Calculated properties

When B₈As₃P₅ (space group Cm) is calculated with DFT (PBEsol), the BP–BAs mixing energy (P63mc endmembers as reference) is 9.876 meV/atom and the hole effective mass (harmonic mean over directions) is 0.341 m_0.